First-principles data

1. alpha-bismuth oxide, temperature: 300, grain: 20: Boltzmann equation in PET-MAD, on a structure that the potential relaxed and DFT didn't direction-averaged κL for 20 nm grains at 300 K from the phonon BTE with an MLIP 1.20 W/m·K
2. indium antimonide [#216], temperature: 300, grain: 20: Boltzmann equation in PET-MAD, on a structure that the potential relaxed and DFT didn't direction-averaged κL for 20 nm grains at 300 K from the phonon BTE with an MLIP 2.48 W/m·K
3. MgSb2Te4 [R-3m], temperature: 300, grain: 20: Boltzmann equation in PET-MAD, on a structure that the potential relaxed and DFT didn't direction-averaged κL for 20 nm grains at 300 K from the phonon BTE with an MLIP 0.774 W/m·K
4. CdGa3As3Se [#25], temperature: 300, grain: 20: Boltzmann equation in PET-MAD, on a structure that the potential relaxed and DFT didn't direction-averaged κL for 20 nm grains at 300 K from the phonon BTE with an MLIP 2.197 W/m·K